Calculated properties

Crystal; Space group; System; Method; Result
bixbyite In2O3; -; Os(In), charge +1, spin 1, on the In site with 6 O at a mean 2.18 Å, about Ci symmetry; r2SCAN on HSE06 geometries; "total spin population on the In atoms 0.06 electrons; total spin population on the O atoms 0.45 electrons; total spin population on the Os atoms 1.49 electrons"
rutile SnO2; P4_2/mnm; In(Sn)-In(Sn) complex, q = -1, S = 1/2, approximate Cs symmetry; r2SCAN on HSE06 geometries; "total spin population on the In atoms -0.01 electrons; total spin population on the O atoms 1.03 electrons; total spin population on the Sn atoms -0.02 electrons"